Computed values

Task: estimate the r2SCAN meta-GGA result for Ni₆GaSi in Fm-3m, No. 225.
Answer: net magnetization 0.16 Bohr magnetons per atom

Q: What does r2SCAN meta-GGA give for W2NiB2 in Immm?
A: The bulk modulus is 348 GPa.

Task: estimate the r2SCAN meta-GGA result for Mn₂CoGe in Imm2, No. 44.
Answer: elongation of the crystal's equilibrium form 1.06, Wulff shape flatness 1.04, area-averaged γ of the equilibrium crystal shape (ECS) 1.252 J m-2 and energy of formation of a 5 nm nanocrystal 0.000 eV per atom

Task: estimate the HSE06 hybrid DFT result for La₂NiCoO₆ in R-3, No. 148.
Answer: calculated Eg (direct) 2.37 eV, ρ 7.20 g/cc and E_hull (compound itself excluded from the hull) 2 meV/atom

Task: estimate the r²SCAN+rVV10 result for Zn₂VN₃ in Cmc2₁, No. 36.
Answer: ρ 5.45 g/cc, E_hull (compound itself excluded from the hull) -113 meV/atom and cohesive energy Ec 4.42 eV per atom

Task: estimate the r²SCAN+rVV10 result for Sr₃Sn₄Bi in I4/mcm, No. 140.
Answer: ρ 6.16 g/cc, E_hull (compound itself excluded from the hull) -1 meV/atom, cohesive energy Ec 3.51 eV per atom and D(EF) 0.53 per eV per atom

When Sb2Se3 (Pnma) is measured, the density is 5.81 g/cm³ (300 K) and the cohesive energy is 2.82 eV per atom (heats of formation).
Q: What does r²SCAN+rVV10 give for rhombohedral Sb₂Se₃?
A: The ρ is 5.87 g/cc, the E_hull (compound itself excluded from the hull) is 17 meV/atom and the cohesive energy Ec is 3.01 eV per atom.

Q: What does r²SCAN+rVV10 give for SbAsTe₃ in C2/m, No. 12?
A: The ρ is 6.12 g/cc, the E_hull (compound itself excluded from the hull) is 19 meV/atom and the cohesive energy Ec is 2.73 eV per atom.

As measured, Mn3Ge (D0_22, I4/mmm) has a saturation moment per atom of 0.23 μB (298 K, composition Mn3.4Ge).
Q: What does r2SCAN meta-GGA give for hexagonal Mn3Ge in P63/mmc?
A: The net magnetization is 0.66 Bohr magnetons per atom.

Q: What does RPBE give for a (110)-oriented DyNb₂Ga₄ surface in I4/mmm, No. 139 (slab: large)?
A: The RPBE adsorption energy of F is -1.494 eV.

Task: estimate the optB86b-vdW result for SnGe7F32 in I-43m.
Answer: ρ 3.21 g/cc and E_hull (compound itself excluded from the hull) 22 meV/atom

Q: What does r2SCAN meta-GGA give for a (001)-oriented SrCrO₄ surface in I4₁/a, No. 88 (nonmagnetic calculation)?
A: The surface energy per unit area is 0.47 J m-2.

Q: What does r2SCAN meta-GGA give for MgVO₃ in Cmcm, No. 63 (remark: the magnetic order is undecided)?
A: The maximum magnetic moment on an individual atom is 0.72 μ_B, the μ0M is 0.17 T and the energy change from FM to the most stable non-FM ordering is 0.0 meV per magnetic atom.

Task: estimate the r2SCAN meta-GGA result for GaBP₂ in I-42d, No. 122.
Answer: net magnetization 0.00 Bohr magnetons per atom

Task: estimate the r²SCAN+rVV10 result for HgZn₃Te₄ in Pmn2₁, No. 31.
Answer: formation energy -0.43 eV per atom

Q: What does rev-vdW-DF2 give for BiInSe₃ in P-3m1, No. 164 (nonmagnetic calculation)?
A: The atomic volume is 27.9 Å3/atom.